{"formula": "cubic iridium (Ir)", "sg": "Fm-3m, cubic", "case": "W impurity on the (111) surface, (332) vicinal, no reconstruction, step B (close-packed, triangular microfacet), 12.5 Å terraces, 1 W/8.1 Å of step, vs. first-layer W_Ir at mid-terrace", "xc": "r2SCAN+rVV10 on rescaled PBEsol geometries", "remark": "not checked against measurements", "site energy of the solute embedded in the step edge in place of one iridium atom [eV]": 0.07, "substitutional site energy at a surface-layer Ir position at the step bottom [eV]": -0.46, "energy of the adatom site at the step, with the extra Ir atom at its bulk chemical potential [eV]": 1.17, "terrace adatom site energy E_site (bulk reference for the extra host Ir atom) [eV]": 2.25}
{"formula": "gallium phosphide (GaP)", "case": "Cl_P center, charge 0, atom: P with 4 Ga at 2.37 to 2.66 Å, 3.7 Å from the defect", "xc": "HSE06 ΔSCF on r2SCAN geometries", "remark": "such values missed their lab check, which had only other elements; one k-point can split like atoms by about 0.3 eV", "P 2p core-level shift relative to the perfect crystal [eV]": -0.12}
{"formula": "amorphous 2:3:1 indium-gallium-zinc oxide", "case": "In atom (bonded to 6 O; 3.33 Å from the defect) at an O vacancy holding one H (charge +1; as H on metal; the missing O was bonded to 1 In, 1 Ga and 2 Zn; nearest metals Zn at 1.9 Å, Zn at 2.0 Å, Ga at 2.1 Å, In at 2.4 Å and In at 3.3 Å)", "xc": "r²SCAN", "remark": "such values missed their lab check, which had only other elements; a learned potential made the glass", "¹¹⁵In C_Q [MHz]": 154, "asymmetry η_Q of the quadrupole coupling tensor": 0.66}
{"formula": "(101) surface of α-cristobalite SiO2 with 4.9 Q³ silanols/nm²", "case": "band of the O-C stretch of CH3 bonded to O (mixed with the bend of CH bonded to two C and Hf; 2 modes per cell) at the reacting site after the step O-H* + Hf(MeCp)2Me(OMe) → O-Hf(MeCp)2(OMe)* + CH4, supercell cross-section 1.6 nm²", "xc": "GGA-PBEsol", "remark": "not checked against measurements; another conformer than in r2SCAN+rVV10; the product may have lower forms", "integrated IR absorption intensity per cell, polarised along the surface normal [km/mol]": 28}
{"formula": "amorphous indium-zinc oxide (1:2 In:Zn)", "case": "Zn atom (bonded to 4 O at 1.94 to 2.02 Å), quenched structure 3, no defects", "xc": "LAK on r2SCAN geometries", "remark": "such values missed their lab check; a learned potential made the glass", "C_Q (e²qQ/h) of ⁶⁷Zn [MHz]": 16.9}
{"formula": "Rh(CH2CHCH2) adsorbed on Al/Rh-terminated RhAl(110) precovered with 3.0 I per nm²", "case": "1.01 nm² cell", "xc": "optB88-vdW//rev-vdW-DF2", "remark": "the same calculation in rev-vdW-DF2 missed its lab check on clean surfaces", "formation energy w.r.t. Rh(s) + CH4(g) + H2(g) [eV]": 2.38, "shift in adsorption energy vs. the clean surface (positive if weaker) [eV]": -0.46}
{"formula": "attack by two HF(aq) on the SiN_x model cluster Si(NH2)F2-NHSiH3 with rupture of the Si–N bond", "case": "3 extra explicit H2O, [preassociated etchant] = 1 M, associative alternative to the lowest-energy path found", "xc": "DLPNO-CCSD(T)/CBS//B3LYP-D4 plus ωB97M-V/SMD solvation", "remark": "this method missed its lab check; rough, as a constrained structure stands in for a saddle; ωB97M-V's Si-N barriers are far below those from measured etch rates", "Gibbs energy of activation at 25 °C taken as the largest increase from the reactants or any preceding minimum [kJ/mol]": 68.2}
{"formula": "hydroxylated monoclinic-phase HfO2 (-111), OH site density 2.3 per nm² terminal plus 2.3 per nm² bridging", "case": "reaction O-H* + CoCp2 → O-Co(C5H5)* + CpH (first ligand exchange), periodic surface cell, 1.31 nm²", "xc": "HSE06-D3(BJ)//r2SCAN+rVV10", "remark": "not checked against measurements", "adsorption energy before reaction (negative if bound) [eV]": -1.03, "best-site reaction energy including product desorption, from separated reactants to separated products (best of the sites found) [eV]": -0.17, "energy of the adsorbed products relative to the separated reactants, before desorption [eV]": -0.15}